Calculated properties

K$_{3}$Pb$_{2}$F$_{11}$ [I4/m]
functional: HSE06
theoretical band gap: 5.0 eV

Sr$_{3}$Al$_{2}$O$_{5}$Cl$_{2}$ [I4/mmm]
functional: r2SCAN+rVV10
density: 4.47 g/cm³
energy above competing phases: 41 meV/atom
cohesive energy: 5.73 eV/atom

KBa$_{4}$B$_{3}$N$_{6}$ [R-3m]
functional: r2SCAN
theoretical least direct gap: 2.84 eV

AcPdP [I4$_{1}$md]
functional: r2SCAN
density: 8.82 g/cm³
cohesive energy: 5.04 eV/atom
states at Fermi level: 0.236 per eV per atom